crystal	symmetry	case	theory	remark	result
reactant complex of the gas-phase abstraction Ru(cymene)(chd) + H → Ru(cyclo[C(CH(CH2)(CH3))CHCHC(CH3)CHCH])(chd) + H2	-	doublet; chd: 1,3-cyclohexadiene, cymene: p-cymene	ωB97X-D3(BJ)	-	entropy relative to the separated reactants at 298 K and 1 bar -99.0 J/(mol K); r(Ru–H) for the extra bond linking the two reactants 1.62 Å; Mayer bond order for the additional inter-reactant Ru-H bond 0.84; total Hirshfeld charge of the reactant 1 fragment 0.10 e; net spin population on the first reactant fragment 0.91
bare Ge(100), with buckled dimers (p(2×2))	-	reaction SiH4 → SiH3* + H*, 1.28 nm² cell, gas at 10 Pa	transition-state theory on optB88-vdW//r2SCAN+rVV10	r2SCAN+rVV10 missed its lab check on sticking probabilities; a lower path may exist	k_B T² d ln k/dT for the reaction from the adsorbed state at 250 °C 0.69 eV; base-10 logarithm of the unimolecular rate constant from the adsorbed state in s⁻¹ at 250 °C 5.6; lg(k_rev/s⁻¹), T = 250 °C -2.4; log₁₀ of the forward reaction rate per surface site (s⁻¹) at 250 °C, back reaction ignored -1.8
amorphous InZnO_x (In/Zn = 1/1)	-	In atom (bonded to 6 O; 3.76 Å from the defect) at an O vacancy holding two H (charge 0; as two H on metals; the missing O was bonded to 2 In and 1 Zn; nearest metals Zn at 1.9 Å, In at 2.0 Å, In at 2.1 Å, In at 3.1 Å and In at 3.4 Å)	LAK on r2SCAN geometries	such values missed their lab check, which had only other elements; a learned potential made the glass; includes a lasting rearrangement of the glass	C_Q(¹¹⁵In) 149 MHz
gas-phase dissociation BiPh3⁻ → BiPh2⁻ + Ph	-	-	ωB97M-V//ωB97X-D3(BJ)	not checked against measurements; the ion is at best metastable	energy change on dissociation at 0 K 1.14 eV
short-circuited IrAl/KNbO3/IrAl (001) heterostructure with Ir-terminated IrAl and with KNbO3 in the tetragonal P4mm phase	-	17 cation planes thick, ending in NbO2, CsCl-type IrAl strained to fit the film, abrupt single-domain model, at the interface that the polarization points away from	r2SCAN+rVV10	not checked against measurements; the electrode is strained by up to 6.1%	surface density of contacts between the film's O and the electrode's Ir 12.7 per nm²; shortest distance from a film oxygen atom to an electrode iridium atom 2.11 Å; average O(film)–Ir(electrode) bond length 2.11 Å; surface density of contacts between the film's Nb and the electrode's Ir 25.4 per nm²; shortest distance from a film niobium atom to an electrode iridium atom 2.90 Å; average Nb(film)–Ir(electrode) bond length 2.90 Å
cyclic adsorbate cyclo[CCHCH(O)CH2CH2CH] on a Ru(0001) slab	-	-	rev-vdW-DF2	-	nearest surface Ru distance from adsorbate O 2.11 Å; nearest surface Ru distance from adsorbate C 2.11 Å; adsorbate O–C bond length 1.46 Å; maximum C–C bond distance in the adsorbate 1.53 Å
aqueous Si–O bond cleavage in the low-k SiCOH model cluster Si(CH3)3–OSiH3 by H2O with the assistance of ethylenediamine	-	associative attack at 1 molar etchant, with 3 more water molecules included explicitly	ωB97M-V/SMD//B3LYP-D4	this method missed its lab check	G_rel of the reactant complex (RC) at 25 °C, with the infinitely separated reactants set to zero 23.1 kJ/mol; ΔG at 25 °C from the separated reactants to the first transition state (Si–O bond formation with hydrogen transfer) 87.1 kJ/mol; G(adduct intermediate) − G(separated reactants) at 25 °C 80.4 kJ/mol; free energy of the second transition state (Si–O bond breaking) relative to the isolated reactants at 25 °C 85.0 kJ/mol; Gibbs free energy of the product complex relative to the separated reactants at 25 °C 29.7 kJ/mol
clean (100) surface of TiN	-	reaction [C5H7O2]* + Mo(PhEt)2 → [C5H7O2]Mo(PhEt)* + PhEt (Mo(PhEt)2 = bis(ethylbenzene)molybdenum) at a full inhibitor layer of acetylacetone (enol) (bound by Hacac → C5H7O2* + ½ H2; 3.4 per nm²), less one molecule per cell,, lateral cell area 1.78 nm², under 10 Pa of gas	transition-state theory on optB88-vdW//r2SCAN+rVV10	not checked against measurements; from a constrained structure, not a true saddle; its electronic state is in doubt; with estimated vibrations	log10(r_net / s⁻¹) per site at 150 °C, competing reactions neglected -26.0; log10(r_net / s⁻¹) per site at 250 °C, competing reactions neglected -21.4; log10(r_net / s⁻¹) per site at 350 °C, competing reactions neglected -18.2
GaN(0001) surface with three Cl atoms per four surface Ga atoms	-	surface Cl atom (bonded to Ga; level with the surface's top heavy atom; one of 3 alike)	r2SCAN on r2SCAN+rVV10 geometries	the slab has an unscreened polarization field	Bader effective charge of chlorine in the ground state -0.60 e; Bader charge of Cl with the core hole (hole charge included) 0.08 e
the gas-phase dissociative ionization e⁻ + CrF2 → CrF + F⁺ + 2 e⁻	-	-	r2SCAN-D4//ωB97X-D3(BJ)	not checked against measurements	thermodynamic threshold energy at 0 K 22.63 eV
bare Ir(111) surface	-	F atom (bonded to C; one of 2 alike) of intact adsorbed CF2, at a coverage of 0.98/nm²	PBEsol ΔSCF on r2SCAN+rVV10 geometries	its lab check passed, but had no case like this	F 1s binding energy (referenced to the Fermi level, calibrated to one measured line) 685.40 eV
TaNiB2	Pnma	structure optimized with r2SCAN, axes chosen so that c > a > b	r2SCAN	-	average carrier speed at the Fermi level 4.36 ×10⁵ m/s
elementary step Al(CH3)F2* → AlF2* + CH3* on NiAl(110) with mixed Al/Ni termination	-	-	RPBE//rev-vdW-DF2	-	intrinsic activation energy of the surface step, from the adsorbed reactant 0.91 eV; apparent activation energy relative to the gas-phase reactant -0.08 eV
MoOCl4 adsorbed on Si-terminated hexagonal MoSi2(10-11)	-	-	RPBE//rev-vdW-DF2	the same calculation in rev-vdW-DF2 missed its lab check on binding energies	Gibbs free energy change on adsorption (harmonic) at 200 °C and 10 Pa 0.06 eV; Gibbs free energy change on adsorption (harmonic) at 300 °C and 10 Pa 0.35 eV; Gibbs free energy change on adsorption (harmonic) at 400 °C and 10 Pa 0.63 eV
gaseous Sc(OH)3⁺	-	doublet, cation of: trihydroxoscandium	ωB97X-D3(BJ)	-	zero point energy (ZPE) 1.018 eV; lowest harmonic vibrational frequency 101 1/cm; highest ν_harm 3924 1/cm
zinc-blende aluminum phosphide	-	Ni atom occupying an Al lattice site	r2SCAN	-	N_unpaired (q = 0) 3; N_unpaired (q = -1) 2; Ni site-projected magnetic moment inside the PAW augmentation sphere, defect charge 0 1.34 μ_B; Ni site-projected magnetic moment inside the PAW augmentation sphere, defect charge -1 1.20 μ_B
iridium oxide (IrO2)	P42/mnm	neutral O vacancy, O chemical potential set to that of the pure element	RPBE on rescaled r2SCAN geometries	not checked against measurements	formation energy 2.90 eV
CH3N(CH3)CH2CN(CH2)CH3 surface species on a NiSi2(111) slab with silicon termination	-	-	optB88-vdW//rev-vdW-DF2	the same calculation in rev-vdW-DF2 missed its lab check	formation energy referenced to gas-phase CH4, NH3 and H2 5.26 eV
gas-phase protolysis MoO2Br2 + HN(CH3)2 → MoO2(N(CH3)2)Br + HBr	-	-	ωB97M-V//ωB97X-D3(BJ)	this method missed its lab check on activation energies	H(TS) − H(separated reactants) at 298 K on the singlet (S = 0) surface 37.5 kJ/mol
zirconium (Zr)	P63/mmc	substitutional Al atom	r2SCAN	not checked against measurements	solution energy of Al relative to bulk Al -0.86 eV
Br atom elimination from BBr3(CO) upon gas-phase electron capture to leave the BBr2(CO)⁻ anion	-	-	r2SCAN-D4//ωB97X-D3(BJ)	not checked against measurements	thermodynamic threshold energy at 0 K 1.01 eV
amorphous InZnO_x (In/Zn = 1/2)	-	O atom (neighbours Zn at 1.98 Å (which has 4 O), Zn at 2.02 Å (4 O), Zn at 2.12 Å (4 O), In at 2.15 Å (5 O); 2.67 Å from the defect) at an O vacancy holding two H (charge +1; as two H on metals; the missing O was bonded to 1 In and 3 Zn; nearest metals Zn at 1.7 Å, In at 1.9 Å, Zn at 2.2 Å, Zn at 2.7 Å and In at 3.2 Å)	r2SCAN	a learned potential made the glass; this form is never the stable one in HSE06	A_iso(¹⁷O) -11.7 MHz; ¹⁷O hyperfine principal value (smallest in magnitude) -0.7 MHz; intermediate-magnitude ¹⁷O A-tensor principal component -0.9 MHz; largest-magnitude principal value of the ¹⁷O hyperfine tensor -33.5 MHz
the gas-phase dissociation MnCp(NH2) → Mn(NH2) + Cp	-	-	r2SCAN-D4//ωB97X-D3(BJ)	not checked against measurements; a ground state's spin is unsure	ΔE_diss(0 K) 3.23 eV
free-standing (101) slab of polar orthorhombic (Pca21) Hf0.5Zr0.5O2 with 8 cation layers	-	polar axis c, Hf and Zr in alternate planes, at -3% biaxial strain, with 1 × (OH⁻ added on the positive face and H⁺ added on the negative face) per 35 Å² cell	r2SCAN on r2SCAN+rVV10 geometries	not checked against measurements	surface formation energy (mean of both faces, relative to the equally strained crystal and free H2O at 0 K) 1.13 J/m^2; energy relative to the bulk monoclinic (P21/c) phase without strain and free H2O at 0 K 450.2 meV per cation; energy of the equally strained parent crystal relative to the unstrained bulk monoclinic (P21/c) phase 145.3 meV per cation